Simulation summary

YAu8Al2 (C2/m, no. 12) by r2SCAN+D3(BJ)-ATM -> density of states within about 0.4 eV of the Fermi level 0.279 states/eV per atom
Ba2PdSn3 (Fmmm, no. 69), neutral palladium vacancy, 24 atoms per supercell by r2SCAN -> density of states within about 0.4 eV of the Fermi level 0.552 states/eV per atom
HfNbTi2O8 (Cmmm, no. 65) by HSE06 -> density of states within about 0.4 eV of the Fermi level 0.104 states/eV per atom, spin polarisation near the Fermi level 92.84 %, largest spin moment on one atom 0.359 μB
Ta3WS7Se (Cm, no. 8) by HISS -> density of states within about 0.4 eV of the Fermi level 0.416 states/eV per atom
δ-Pd2Al3 (P-3m1, no. 164) by optB88-vdW -> density of states within about 0.4 eV of the Fermi level 0.241 states/eV per atom
Sc2Te (I4/mmm, no. 139), indium dopant on a scandium site (5-fold site), substitution level 1/20 by r2SCAN -> density of states within about 0.4 eV of the Fermi level 0.920 states/eV per atom
La4Sn3 (I-43d, no. 220), aluminum dopant on a tin site, substitution level 1/12 by HISS -> density of states within about 0.4 eV of the Fermi level 0.367 states/eV per atom
Cu3Au-type PtCu3, tantalum dopant on a copper site, substitution level 1/24 by r2SCAN -> density of states within about 0.4 eV of the Fermi level 0.306 states/eV per atom
Y3MoC3 (Cmcm, no. 63), neutral molybdenum on the yttrium site (site 1 of 2), 28 atoms per supercell by PBEsol -> density of states within about 0.4 eV of the Fermi level 0.395 states/eV per atom
Nb2W2Se7Te (P1, no. 1), iodine dopant on a selenium site (site 3 of 7), substitution level 1/14 by rVV10 -> density of states within about 0.4 eV of the Fermi level 0.451 states/eV per atom
CaMg4Ge3 (P4/mmm, no. 123) by revTPSS -> density of states within about 0.4 eV of the Fermi level 0.210 states/eV per atom
CuAl2-type Ta2Ni by LDA -> density of states within about 0.4 eV of the Fermi level 0.954 states/eV per atom
PdZn3 (I4/mmm), neutral Zn vacancy (site 1 of 2), 36-atom cell by r2SCAN -> density of states within about 0.4 eV of the Fermi level 0.252 states/eV per atom
ScPdSn (P-62c, no. 190), neutral scandium on the palladium site (10-fold site), 36 atoms per supercell by HSE06 -> density of states within about 0.4 eV of the Fermi level 0.318 states/eV per atom
PtAg3 (I4/mmm), Au substituting for Ag (site 1 of 2), 1 in 24 by LDA -> density of states within about 0.4 eV of the Fermi level 0.306 states/eV per atom
OsO2Cl2, fluorine dopant on a chlorine site in a sheet, substitution level 1/8 by r2SCAN (remark: doubtful: the cells may be in different spin or electronic states, so their differences needn't come from the stated change) -> density of states within about 0.4 eV of the Fermi level 0.502 states/eV per atom, net spin moment of the cell 3.559 μB
CaMg8 (I4/mmm, no. 139) by HSE06 -> density of states within about 0.4 eV of the Fermi level 0.419 states/eV per atom
YZnGa (P63mc, no. 186) by r2SCAN -> density of states within about 0.4 eV of the Fermi level 0.196 states/eV per atom
YAgAl4Ge2 (R-3m, no. 166), lead dopant on a silver site, substitution level 1/4 by HSE06 -> density of states within about 0.4 eV of the Fermi level 0.265 states/eV per atom
Zr3Ta5C8 (Cm), neutral Zr-on-Ta antisite (site 3 of 5), 48-atom cell by PBEsol -> density of states within about 0.4 eV of the Fermi level 0.270 states/eV per atom
Mn3CoSi4 (R3, no. 146), iron dopant on a cobalt site, substitution level 1/4 by r2SCAN+rVV10 -> density of states within about 0.4 eV of the Fermi level 0.461 states/eV per atom, spin polarisation near the Fermi level -47.08 %, net spin moment of the cell 26.02 μB, largest spin moment on one atom 2.202 μB
TaNb2Mo5C8 (Pm, no. 6) by PBEsol -> density of states within about 0.4 eV of the Fermi level 0.467 states/eV per atom, highest zone-centre vibration of the computed cell 726.4 cm⁻¹, energy of mixing from Ta3NbC4 and NbMo3C4 in the Fmm2 structure -0.367 meV/atom
Zr3TaMn8 (Cm, no. 8) by HSE06 -> density of states within about 0.4 eV of the Fermi level 0.375 states/eV per atom, spin polarisation near the Fermi level -5.56 %, largest spin moment on one atom 3.331 μB
ScHfIrCo (F-43m, no. 216) by AM05 -> density of states within about 0.4 eV of the Fermi level 0.729 states/eV per atom, largest spin moment on one atom 0.000 μB